Computed values

Q: What does transition-state theory on rev-vdW-DF2//r2SCAN+rVV10 (no better than guessing on published processes) give for the initial uptake of HfCl4 after the inhibitor iodoethane (100 Pa; a layer with a one-molecule gap in each cell wherever it stays) on uncovered W(110) vs. NH2/NH-terminated amorphous Si3N4 (4.3 and 4.3 per nm² respectively) (precursor at 10 Pa) (remark: this method missed its lab check on sticking probabilities; first steps on ideal surfaces, not a film's selectivity; one patch of a glass that a learned potential made; the slab has a lower form; this approach missed its lab check on selectivity; uptake on Si3N4 may be too high; uptake on W(110) may be too high)?
A: The log10 of the relative uptake rate on W(110) versus Si3N4 at 150 °C is 0.0 and the log10 of the relative uptake rate on W(110) versus Si3N4 at 250 °C is -0.2.